Computed values

crystal, symmetry, system, functional, remark, result, expt.
monoclinic AgCaLaTe3, P21/m, -, DFT-HSE06, -, calculated E_g 1.35 eV, -
ThTlTe2Br, P21/m, -, DFT-r2SCAN, -, orientationally averaged effective hole mass (harmonic average) 0.672 m_e, -
Hf3Nb3TiC7, Cm, "neutral C interstitial, 42-atom cell, from the pure elements", r2SCAN+SOC, doubtful: it includes the strain energy of another functional's geometry, E_form 3.33 eV, -
KLaTi2O6, Imm2, "Zr substituting for La, 1 in 4", DFT-HSE06, -, calculated width of the largest electronic gap close to E_F 3.681 eV; calculated HOMO-LUMO gap 0.000 eV, -
monoclinic Au4Ga2Y3(001) surface, C2/m, 7.7 Å slab, DFT-PBEsol, -, work function 4.04 eV, -
tetragonal Hf4RuZn3(110) surface, P4/mmm, 6.9 Å slab, PET-OMAD-S (machine-learned potential), -, specific surface energy 1.86 J m⁻², -
monoclinic In4PtSr, P21/m, -, DFT-r2SCAN, -, mean density of states in a window of roughly ±0.4 eV centred on E_F 0.342 states/eV per atom, -
tetragonal Mn2NRuZn, P4/mmm, -, DFT-PBEsol, -, mean density of states in a window of roughly ±0.4 eV centred on E_F 0.672 states/eV per atom; highest spin moment of any atom 2.045 Bohr magnetons, -
rhombohedral CNTaTi, R3m, -, optB88-vdW, doubtful: it includes the strain energy of another functional's geometry, E_f -1.33 eV atom⁻¹, -
orthorhombic Ag4CuIn, Amm2, -, MS-PBEl, -, mean density of states in a window of roughly ±0.2 eV centred on E_F 0.291 states/eV per atom, -
tetragonal GeNiRu2Si2, P4/mmm, -, DFT-PBEsol, -, C33 401.1 GPa; C44 75.85 GPa; polycrystalline Poisson's ratio ν (Hill average) 0.340; aggregate compressional wave velocity V_P 6.279 km s⁻¹; transverse wave speed c_T in a polycrystalline solid 3.094 km s⁻¹; Debye temperature Θ_D from the average sound velocity 447.3 K, -
monoclinic S4Se4Sn3Ti, C2, "point defect V(Se)⁰ (site 1 of 2), pure-element reservoirs, 24-atom supercell", DFT-PBEsol, -, E_form 0.83 eV, -
rhombohedral Cd3HgS3Se, R3m, -, DFT-r2SCAN, -, a-axis lattice constant 4.216 angstrom; lattice constant c 41.26 angstrom, -
orthorhombic BrI2Na3, Immm, "point defect V(Na)⁰ (site 2 of 2), pure-element reservoirs, 30-atom supercell", DFT-r2SCAN, -, E_form 4.14 eV, -
orthorhombic Au2Se4SiSr(100) surface, I222, 6.6 Å slab, DFT-r2SCAN, -, ionisation energy 5.85 eV, -
monoclinic ordered Ge0.625Si0.375, Pm, "point defect Si(Ge)⁰ (site 5 of 5), supercell of 32 atoms", DFT-r2SCAN, -, average nearest-neighbor outward relaxation at the defect site -0.035 angstrom; largest atomic shift in the host crystal 0.035 angstrom, -
rhombohedral PSc2Te2, R-3m, "freestanding sheet, thickness 1 layer", vdW-DF-C09, -, mean density of states in a window of roughly ±0.2 eV centred on E_F 0.511 states/eV per atom, -
tetragonal AuCuIn2Te4, I-4, "point defect Cd(In) (site 1 of 2), Cd doping level: 25%", DFT-HSE06, -, calculated width of the largest electronic gap close to E_F 0.560 eV; calculated HOMO-LUMO gap 0.000 eV, -
orthorhombic BC3Mo4Ta2, Amm2, -, DFT-HSE06, doubtful: it includes the strain energy of another functional's geometry, alloy formation enthalpy from the P4/mbm parent compounds TaMo2B2 and TaMo2C2 26.16 meV per atom, -
cubic PtV15, Pm-3m, "point defect Pt(V)⁰ (site 1 of 4), V-rich environment, 32 atoms per supercell", r2SCAN+SOC, -, E_form 0.69 eV, -
monoclinic GeO5SnZn, C2/c, -, DFT (LDA), doubtful: it includes the strain energy of another functional's geometry, E_f -1.87 eV atom⁻¹, -
cubic indium metal(001) surface, P4132, 4.0 Å slab, DFT-HSE06, doubtful: it includes the strain energy of another functional's geometry, specific surface energy 0.43 J m⁻², In (I4/mmm): mean surface energy 0.63 J/m² (generally measured just below the melting point)
As2LaZn2, -, "film with its surfaces parallel to the (10-11) planes, with a thickness of about 10 Å, orientation given in the ordered crystal's own axes", DFT-PBEsol, -, a-axis lattice constant 4.260 angstrom; unit cell dimension b 15.45 angstrom; average nearest-neighbor distance 2.563 angstrom; thickness between the outermost atoms 7.111 angstrom, -
bcc gold, -, "point defect Zn(Au), 1 of 54 replaced", DFT-r2SCAN, -, substitution energy -0.39 eV, -
fluorite-type PtSn2, Fm-3m, "Ta substituting for Sn, 1 in 16", TM, -, mean density of states in a window of roughly ±0.4 eV centred on E_F 0.392 states/eV per atom, -
tetragonal BaGeLi2O4(100) surface, I-42m, 8.1 Å slab, HISS+SOC, -, calculated E_g 5.16 eV, -
monoclinic Mo2NbSe6, Cm, -, r2SCAN+D3(BJ), -, Mo–neighbour distance averaged over the 6 closest atoms 2.533 angstrom, -
hexagonal hafnium(III) nitride(10-10) surface, P63/mmc, 8.1 Å slab, r2SCAN+D3(BJ), doubtful: it includes the strain energy of another functional's geometry, specific surface energy 2.57 J m⁻², -
rhombohedral Ge2MgO6Sn, R3, "freestanding sheet, 2-layer-thick film", rVV10, doubtful, electron affinity χ 2.77 eV, -
monoclinic Ba2O6SrW(010) surface, C2/m, 6.0 Å slab, r2SCAN+D3(BJ)-ATM, -, calculated lowest direct bandgap 2.900 eV, -
trigonal Al4GaInP6, P3m1, "point defect V(Al)⁰ (site 2 of 4), supercell of 36 atoms", DFT-r2SCAN, -, cell spin magnetic moment 2.996 Bohr magnetons; highest spin moment of any atom 0.396 Bohr magnetons, -
trigonal Pt5S3Se6Te, P3m1, "point defect Se(S)⁰ (site 3 of 3), supercell of 45 atoms", r2SCAN+D3(BJ), -, mean density of states in a window of roughly ±0.4 eV centred on E_F 0.243 states/eV per atom, -